First-principles data

The etch step (*Ge)(*Si)SiCl2 + HCl(g) → (*Ge)SiCl3 + *SiH (HCl breaking the Si-Si back bond; once the site has reacted with 1 HCl) on Si0.5Ge0.5(100)-2×1 with one Cl saturating the dangling bond of each dimer atom (computational cell spanning 1.22 nm² in the surface plane) was studied in r²SCAN+rVV10 (remark: not checked against measurements; includes the strain of a crowded layer; one random arrangement of the alloy; other bonds change too), where its reaction energy (from the separated reactants to the product) equals -0.78 eV.

the reaction Al(N(CH3)2)(Cp)* → Al(N(CH3)2)* + (Cp)* on Al/Ir-terminated IrAl(110) was studied in harmonic transition-state theory on optB88-vdW//rev-vdW-DF2 (remark: the same calculation in rev-vdW-DF2 missed its lab check on barriers; an adsorbate's ring lies on the surface, and has nearly left its metal), where its log10 of the forward rate constant in s⁻¹ (200 °C) equals 10.0, its log10 of the forward rate constant in s⁻¹ (300 °C) equals 10.6 and its log10 of the forward rate constant in s⁻¹ (400 °C) equals 11.1.

the breaking of the Si-O bond in a cluster model of SiO2, SiF3-OSi(OH)3, on reaction with OH⁻ in the aqueous phase (4 additional explicit water molecules, 1 M etchant, associative mechanism) was studied in r²SCAN-D4/SMD//B3LYP-D4 (remark: this method missed its lab check), where its Gibbs energy of the fourth transition state relative to the separated reactants (Si-O breaks and 2 H transfers, 25 °C) equals -30.6 kJ/mol and its Gibbs energy of the product complex relative to the separated reactants (25 °C) equals -78.8 kJ/mol.

Within HSE06 on r²SCAN geometries, V_P at the P core of the 90° Shockley partial dislocation in InP (F-43m) (Burgers vector 1/6⟨112⟩, line along ⟨110⟩, glide plane (111), core structure: glide set, with the double-period reconstruction, one defect per 16.7 Å of line) (remark: not checked against measurements; includes the potential of a charged line, which depends on the cell; a neighbour fills the vacancy at the core or in the bulk) is found to have a transition level above the bulk valence band (-1/-2, at the core) of 1.28 eV.

A C atom (in C6H5CoO; bonded to H, 2 C and Co; one of 5 alike) of the adsorbed product of the step CoCp(CO)2 → Co(C5H5)(CO)* + CO* on clean Ir(111) (areal coverage of 0.98 per square nanometer) was studied in r²SCAN ΔSCF on r²SCAN+rVV10 geometries (remark: not checked against measurements; the product may have lower forms), where its core-level C 1s binding-energy shift (relative to C bonded to H, 2 C and Co in gaseous CoCp(CO)2, after adding the adsorbate-free surface's work function) equals -1.27 eV and its initial-state part of the C 1s shift (relative to C bonded to H, 2 C and Co in gaseous CoCp(CO)2, after adding the adsorbate-free surface's work function) equals 1.12 eV.

A vanadium interstitial in RhSi (Pnma) was studied in PBEsol on r²SCAN geometries (remark: not checked against measurements), where its solution energy (against bulk V) equals 3.35 eV.

A surface Ta atom (bonded to 10 Ta, and to Cl of the adsorbate; 0.1 Å above the adsorbate-free surface's top heavy atom; one of 6 alike) beside the adsorbed product of the step TiCl3* → TiCl2* + Cl* (earlier: TiCl4 dissociates at its bond to Cl) on clean Ta(110) (areal coverage of 0.81 per square nanometer) was studied in PBEsol ΔSCF on r²SCAN+rVV10 geometries (remark: its lab check passed, but had no case like this; may be in another magnetic state; the product may have lower forms), where its core-level Ta 4f7/2 binding energy (from the Fermi level, calibrated to one measured line) equals 22.06 eV and its core-level Ta 4f7/2 binding-energy shift (relative to the substrate's own line) equals 0.49 eV.

Within r²SCAN with a full core hole, an O atom (neighbours Ga at 1.81 Å (which has 4 O), Zn at 1.84 Å (3 O), Zn at 1.91 Å (4 O)) in reduced-density amorphous InGaZnO4 (ρ = 4.75 g cm⁻³) (defect-free, melt-quenched sample 7, broadened by 1 eV, energy scale aligned to the experimental peak of ZnO) (remark: not checked against measurements; a learned potential made the glass) is found to have a peak cross-section of the O K-edge absorption (1st of 2 peaks) of 1.16 Mb and a peak cross-section of the O K-edge absorption (2nd of 2 peaks) of 0.42 Mb.

Within LAK on r²SCAN geometries, an In atom (bonded to 6 O; 2.38 Å from the defect) at an O vacancy (charge +2; the missing O was bonded to 2 In and 2 Ga; nearest metals Ga at 2.3 Å, Ga at 2.3 Å, In at 2.4 Å, In at 2.4 Å and In at 3.6 Å) in amorphous In-Ga oxide (In:Ga = 2:1) (remark: such values missed their lab check, which had only other elements; a learned potential made the glass) is found to have a quadrupole coupling C_Q of ¹¹⁵In of 186 MHz.

Within RPBE//r²SCAN+rVV10, the reaction HCl(g) → HCl(surface, split or whole) on initially bare bixbyite In2O3(111), after adsorbing 6.8 HCl per nm² (1.78 nm² cell) (remark: not checked against measurements; a rebuilt layer, which a real surface needn't reach) is found to have a mean reaction energy (from zero up to this coverage) of -1.04 eV and a mean reaction energy (from 5.1 per nm² up to this coverage) of -1.28 eV.

Within r²SCAN+rVV10, a surface O atom (bonded to Hf, and to Si of the adsorbate; accepting an H bond from O; 0.3 Å below the adsorbate-free surface's top heavy atom) beside the adsorbed product of the step O-H* + SiH3(NiPr2) → O-SiH3* + HNiPr2 on hydroxylated (-111) surface of monoclinic HfO2 (2.3 terminal OH/nm², 2.3 bridging OH/nm², 2.3 H2O/nm²) (areal coverage of 0.76 per square nanometer) (remark: the product may have lower forms) is found to have a bond length O-Hf of 2.11 Å, a bond length O-Si (to the adsorbate) of 1.62 Å and a hydrogen-bond length from H to its acceptor (accepted from O) of 1.63 Å.

Within r²SCAN with a full core hole, an O atom (of a hydroxyl; neighbours Ga at 1.86 Å (which has 4 O), In at 2.11 Å (6 O); H at 1.023 Å; 1.02 Å from the defect) at interstitial H (charge +1; as a hydroxyl; nearest metals Ga at 2.3 Å, In at 2.6 Å, In at 2.7 Å, In at 2.9 Å and In at 2.9 Å) in In-Ga-Zn oxide (amorphous, 2:3:1 metal atomic ratio) (remark: such values missed their lab check; a learned potential made the glass) is found to have a shift of the onset of the O K-edge absorption (relative to the same atom without the defect) of 1.22 eV and a shift of the centroid of the O K-edge absorption (relative to the same atom without the defect) of 0.91 eV.

Within harmonic transition-state theory on r²SCAN+rVV10//rev-vdW-DF2, the reaction Ni(iPr-dad)2* → Ni(iPr-dad)* + iPr-dad* on Ni/Si-terminated NiSi(111) precovered with 2.6 H per nm² (1.54 nm² cell, iPr-dad: 1,4-diisopropyl-1,4-diazabutadiene) (remark: the same calculation in rev-vdW-DF2 missed its lab check on clean surfaces' barriers; the layer rearranges into a higher form than its reference, and a lower one may exist; any barrier to entering the layer is left out; DFT didn't follow the whole path; the saddle is mainly another motion than the bond's breaking; may be too fast, as any rise to the separated fragments isn't counted) is found to have a log10 of the reaction probability per collision from the gas (300 °C, if the layer doesn't block it) of -2.4.

Within HSE06 hybrid DFT, a P-on-C substitution adjacent to a Mg-on-Si substitution in 4H-CSi (4H polytype, charge +1, spin 1, on the quasi-cubic site of C and the quasi-cubic site of Si, about Cs symmetry, nucleus: C with 4 Si at 1.87 to 1.90 Å, 2.85 Å from the atom with the most spin, mean of 2 alike) is found to have an isotropic ¹³C hyperfine coupling a of 5.67 MHz, an axial ¹³C hyperfine coupling b (A∥ = a + 2b) of 2.77 MHz, a net spin on the atom (in its Voronoi cell) of 0.049 electrons, a net s spin on the atom (in its PAW sphere) of 0.003 electrons and a net p spin on the atom (in its PAW sphere) of 0.029 electrons.

Within r²SCAN+rVV10, orthorhombic antipolar Hf0.5Zr0.5O2 (space group No. 61, Pbca) containing yttrium on 9.38% and vanadium on 9.38% of its cation sites (stress-free, Hf13Zr13Y3V3O64 SQS supercell, one configuration) (remark: not checked against measurements) is found to have a shortest edge of the pseudocubic cell of 5.001 Å, a middle edge of the pseudocubic cell of 5.067 Å and a longest edge of the pseudocubic cell of 5.229 Å.

An O atom (bonded to 1 In, 1 Ga and 2 Zn; 2.71 Å from the defect) at interstitial H (charge -1; as H on metal; nearest metals Zn at 1.7 Å, Ga at 1.9 Å, Ga at 2.8 Å, In at 2.8 Å and Zn at 2.9 Å) in amorphous In-Ga-Zn oxide (In:Ga:Zn = 1:3:6) was studied in r2SCAN meta-GGA (remark: such values missed their lab check; a learned potential made the glass; usually not the lowest form at this charge; the sign means little, as η is near 1), where its quadrupole coupling C_Q of ¹⁷O equals -2.45 MHz and its field-gradient asymmetry η equals 0.95.